First-principles data

harmonic transition-state theory on optB88-vdW//rev-vdW-DF2 predicts that *SiClN(C(CH$_3$)(NCH$_3$))(CH$_3$) dissociation to *Me-amd + *SiCl on the Ni termination of δ-Ni$_2$Si(100) (unit cell with b < a < c) (Me-amd: N,N'-dimethylacetamidinate) (remark: the same calculation in rev-vdW-DF2 missed its lab check on barriers) has a log10 k$_{fwd}$ (s⁻¹) at 200 °C of 6.0, a log10 k$_{fwd}$ (s⁻¹) at 300 °C of 7.1, a log10 k$_{fwd}$ (s⁻¹) at 400 °C of 7.9 and a 300 °C reverse rate constant per site at unit coverages, log10(k/s⁻¹) of 9.5.